{"compound": "Bi2O7Si2", "space_group": "No. 12", "method": "MACE-MPA-0 (machine-learned potential)", "volume per atom [Å3/atom]": 14}
{"compound": "Hf10Si6C", "space_group": "P-31m", "method": "PET-MAD-S 1.6 (machine-learned potential)", "lowest ω_opt(Γ) (< 0 if imaginary) [cm⁻¹]": 77.91}
{"compound": "CrPt2Sn", "space_group": "No. 225", "method": "PBEsol", "remark": "not the ground state", "calculated bandgap [eV]": 0.0}
{"compound": "InN4TiZr4", "space_group": "No. 8", "method": "PBEsol", "formation energy from the elements [eV atom⁻¹]": -1.0}
{"compound": "Cl4H2Sn2", "space_group": "No. 14", "method": "LDA", "remark": "doubtful: it relaxed to a cell whose proportions differ from the given one's by over 8%", "formation energy from the elements [eV atom⁻¹]": -0.7}
{"compound": "CoLaPtSi2", "space_group": "No. 129", "method": "PBEsol+SOC", "total magnetic moment per atom [μ_B/atom]": 0.1}
{"compound": "CdLi2SiTe4", "space_group": "No. 121", "system": "-1.5% uniaxial strain along [001]", "method": "PBEsol", "calculated lowest direct band-gap energy E_dir [eV]": 1.221}
{"compound": "BiNa", "space_group": "No. 194", "method": "PBEsol", "mean Fermi speed [10⁵ m/s]": 4.145}